First-principles data

ωB97M-V//ωB97X-D3(BJ) predicts that gaseous TeCl(NEt2) (name: chloro(diethylamido)tellurium) has a weight of Te-centered 5p orbitals in the relaxed anion's excess-electron orbital of 65 %, a weight of N-centered 2p orbitals in the relaxed anion's excess-electron orbital of 17 %, a weight of Cl-centered 3p orbitals in the relaxed anion's excess-electron orbital of 11 % and an RMS radius of the excess-electron orbital in the relaxed anion of 2.1 angstrom.